First-principles data

Formula  Space group  System  Method  Remark  Result
SiP  R3m  under an applied pressure of 1 GPa  PBEsol on HSE06 bands+SOC  -  orientation-averaged electron mobility at 300 K 509.7 cm²/(V s); electron mobility in the ab plane at 300 K 611.2 cm²/(V s); electron mobility μ_e in the c direction at 300 K 306.7 cm²/(V s); μ_h,ab (300 K) 163.4 cm²/(V s)
Zr2N2Se  P63/mmc  -  SevenNet-0 (machine-learned potential)  -  V/N 15.6 Å^3/atom
MgHg2ZnTe4  Pmm2  -  HSE06  -  E_form -0.55 eV per atom
Na2In2Se3Te  C2  -  r2SCAN  -  harmonic mean of the directional hole effective masses 0.541 m₀
Zr2TiS3H3I3  Cm  -  rev-vdW-DF2  -  theoretical band gap 1.16 eV
Cd2SnGeP4  I-4  -  HSE06  -  theoretical band gap 1.41 eV
Li2LuBiTe4  P2/m  -  PBEsol  without LO-TO splitting  highest phonon wavenumber at q = 0 (without LO–TO splitting) 218 cm⁻¹
MgY2SiN4  I-42m  -  r2SCAN  -  E_form -1.33 eV per atom